Calculated properties

r²SCAN+U predicts that rhombohedral YMn3(BO3)4 (space group R3) (at 300 K) has an upper cut-off frequency enclosing 50% of the integrated spectral thermal conductivity κ(ω) for 100 nm grains of 84 cm-1 and an upper cut-off frequency enclosing 90% of the integrated spectral thermal conductivity κ(ω) for 100 nm grains of 258 cm-1.

r²SCAN+rVV10 gives tetragonal ordered GaSb0.5P0.5 (space group P-4m2) (at 300 K) an upper cut-off frequency enclosing 50% of the integrated spectral thermal conductivity κ(ω) for 100 nm grains of 68 cm-1 and an upper cut-off frequency enclosing 90% of the integrated spectral thermal conductivity κ(ω) for 100 nm grains of 151 cm-1.

r²SCAN+rVV10 predicts that Ba4SrTe5 (space group R-3m) (at 600 K) has an upper cut-off frequency enclosing 50% of the integrated spectral thermal conductivity κ(ω) for 100 nm grains of 53 cm-1 and an upper cut-off frequency enclosing 90% of the integrated spectral thermal conductivity κ(ω) for 100 nm grains of 87 cm-1.

r²SCAN predicts that rhombohedral RbZn2(BO3)Cl2 (space group R32) (at 300 K) has an upper cut-off frequency enclosing 50% of the integrated spectral thermal conductivity κ(ω) for 100 nm grains of 54 cm-1 and an upper cut-off frequency enclosing 90% of the integrated spectral thermal conductivity κ(ω) for 100 nm grains of 170 cm-1.

r²SCAN+rVV10 predicts that rhombohedral ordered In0.5Ga0.5As0.5P0.5 (space group R3m) (at 600 K) has an upper cut-off frequency enclosing 50% of the integrated spectral thermal conductivity κ(ω) for 100 nm grains of 61 cm-1 and an upper cut-off frequency enclosing 90% of the integrated spectral thermal conductivity κ(ω) for 100 nm grains of 128 cm-1.

r²SCAN gives monoclinic RuO(PO4) (space group C2/c) (at 600 K) an upper cut-off frequency enclosing 50% of the integrated spectral thermal conductivity κ(ω) for 100 nm grains of 105 cm-1 and an upper cut-off frequency enclosing 90% of the integrated spectral thermal conductivity κ(ω) for 100 nm grains of 621 cm-1.

r²SCAN+U predicts that orthorhombic calcium iron oxide CaFe3O5 (space group Cmcm) (at 300 K) has an upper cut-off frequency enclosing 50% of the integrated spectral thermal conductivity κ(ω) for 100 nm grains of 104 cm-1 and an upper cut-off frequency enclosing 90% of the integrated spectral thermal conductivity κ(ω) for 100 nm grains of 286 cm-1.

r²SCAN gives Gd2S3-type Y2O3 (at 300 K) an upper cut-off frequency enclosing 50% of the integrated spectral thermal conductivity κ(ω) for 100 nm grains of 120 cm-1 and an upper cut-off frequency enclosing 90% of the integrated spectral thermal conductivity κ(ω) for 100 nm grains of 280 cm-1.

r²SCAN predicts that monoclinic barium neodymium ruthenium oxide Ba2NdRuO6 (space group C2/m) (at 300 K) has an upper cut-off frequency enclosing 50% of the integrated spectral thermal conductivity κ(ω) for 100 nm grains of 116 cm-1 and an upper cut-off frequency enclosing 90% of the integrated spectral thermal conductivity κ(ω) for 100 nm grains of 336 cm-1.

r²SCAN predicts that rhombohedral magnesium indium nitride MgIn2N2 (space group R-3m) (at 300 K) has an upper cut-off frequency enclosing 50% of the integrated spectral thermal conductivity κ(ω) for 100 nm grains of 101 cm-1 and an upper cut-off frequency enclosing 90% of the integrated spectral thermal conductivity κ(ω) for 100 nm grains of 170 cm-1.

r²SCAN predicts that triclinic lutetium copper oxide Lu3CuO6 (space group P-1) (at 300 K) has an upper cut-off frequency enclosing 50% of the integrated spectral thermal conductivity κ(ω) for 100 nm grains of 88 cm-1 and an upper cut-off frequency enclosing 90% of the integrated spectral thermal conductivity κ(ω) for 100 nm grains of 324 cm-1.

r²SCAN gives monoclinic SrLaZnRuO6 (space group Pc) (at 600 K) an upper cut-off frequency enclosing 50% of the integrated spectral thermal conductivity κ(ω) for 100 nm grains of 59 cm-1 and an upper cut-off frequency enclosing 90% of the integrated spectral thermal conductivity κ(ω) for 100 nm grains of 242 cm-1.

r²SCAN gives monoclinic strontium silver oxide SrAgO2 (space group C2/m) (at 600 K) an upper cut-off frequency enclosing 50% of the integrated spectral thermal conductivity κ(ω) for 100 nm grains of 72 cm-1 and an upper cut-off frequency enclosing 90% of the integrated spectral thermal conductivity κ(ω) for 100 nm grains of 293 cm-1.

r²SCAN predicts that monoclinic CuGeSiP3 (space group Cm) (at 600 K) has an upper cut-off frequency enclosing 50% of the integrated spectral thermal conductivity κ(ω) for 100 nm grains of 82 cm-1 and an upper cut-off frequency enclosing 90% of the integrated spectral thermal conductivity κ(ω) for 100 nm grains of 163 cm-1.

r²SCAN+rVV10 predicts that rhombohedral potassium terbium sulfide KTbS2 (space group R-3m) (at 300 K) has an upper cut-off frequency enclosing 50% of the integrated spectral thermal conductivity κ(ω) for 100 nm grains of 76 cm-1 and an upper cut-off frequency enclosing 90% of the integrated spectral thermal conductivity κ(ω) for 100 nm grains of 139 cm-1.

r²SCAN gives beta-Zn3As2O6 (at 300 K) an upper cut-off frequency enclosing 50% of the integrated spectral thermal conductivity κ(ω) for 100 nm grains of 39 cm-1 and an upper cut-off frequency enclosing 90% of the integrated spectral thermal conductivity κ(ω) for 100 nm grains of 121 cm-1.

r²SCAN gives triclinic lithium tungsten oxide Li4WO5 (space group P-1) (at 300 K) an upper cut-off frequency enclosing 50% of the integrated spectral thermal conductivity κ(ω) for 100 nm grains of 67 cm-1 and an upper cut-off frequency enclosing 90% of the integrated spectral thermal conductivity κ(ω) for 100 nm grains of 410 cm-1.

r²SCAN predicts that cubic HfRhBi intermetallic (space group F-43m) (at 600 K) has an upper cut-off frequency enclosing 50% of the integrated spectral thermal conductivity κ(ω) for 100 nm grains of 71 cm-1 and an upper cut-off frequency enclosing 90% of the integrated spectral thermal conductivity κ(ω) for 100 nm grains of 128 cm-1.

r²SCAN predicts that MgSiTeO6 (space group P-31c) (at 300 K) has an upper cut-off frequency enclosing 50% of the integrated spectral thermal conductivity κ(ω) for 100 nm grains of 126 cm-1 and an upper cut-off frequency enclosing 90% of the integrated spectral thermal conductivity κ(ω) for 100 nm grains of 297 cm-1.

r²SCAN predicts that AgGeTeO6 (space group C2/c) (at 300 K) has an upper cut-off frequency enclosing 50% of the integrated spectral thermal conductivity κ(ω) for 100 nm grains of 82 cm-1 and an upper cut-off frequency enclosing 90% of the integrated spectral thermal conductivity κ(ω) for 100 nm grains of 246 cm-1.

r²SCAN gives monoclinic Ba2Cu(BO3)2 (space group C2/m) (at 600 K) an upper cut-off frequency enclosing 50% of the integrated spectral thermal conductivity κ(ω) for 100 nm grains of 65 cm-1 and an upper cut-off frequency enclosing 90% of the integrated spectral thermal conductivity κ(ω) for 100 nm grains of 239 cm-1.

r²SCAN gives tetragonal ordered AgGa0.5Al0.5O2 (space group I-4) (at 300 K) an upper cut-off frequency enclosing 50% of the integrated spectral thermal conductivity κ(ω) for 100 nm grains of 63 cm-1 and an upper cut-off frequency enclosing 90% of the integrated spectral thermal conductivity κ(ω) for 100 nm grains of 272 cm-1.

r²SCAN+U predicts that rhombohedral scandium tungsten fluoride ScWF6 (space group R-3) (at 300 K) has an upper cut-off frequency enclosing 50% of the integrated spectral thermal conductivity κ(ω) for 100 nm grains of 59 cm-1 and an upper cut-off frequency enclosing 90% of the integrated spectral thermal conductivity κ(ω) for 100 nm grains of 180 cm-1.

r²SCAN gives orthorhombic barium cadmium oxide BaCdO2 (space group Pnma) (at 300 K) an upper cut-off frequency enclosing 50% of the integrated spectral thermal conductivity κ(ω) for 100 nm grains of 65 cm-1 and an upper cut-off frequency enclosing 90% of the integrated spectral thermal conductivity κ(ω) for 100 nm grains of 147 cm-1.